DFT results

formula & symmetry & case & functional & remark & reciprocal of the direction-averaged inverse hole effective mass [m_e] \\
\hline
GaIn5Se3S3 & Cm & isolated sheet, 1-layer-thick film & r2SCAN+D3(BJ) & doubtful & 3.073 \\
Zr3S2Se4 & C2/m & isolated sheet, 1-layer-thick film & r2SCAN+D3(BJ) & - & 0.212 \\
Al5As3Sb2 & R3m & - & r2SCAN-L & - & 0.258 \\
YNbSe4 & I41/a & - & vdW-DF & - & 0.890 \\